formula, symmetry, case, theory, density of states within about 0.4 eV of the Fermi level [states/eV per atom]
rhombohedral C4 Hf4 N1 Nb1, No. 166, -, r2SCAN meta-GGA, 0.214
triclinic C6 Nb2 Ta3 Ti1, No. 2, "substitutional B impurity at the C site (next to 2 Nb, 3 Ta and 1 Ti), 1 out of 12", r2SCAN meta-GGA, 0.324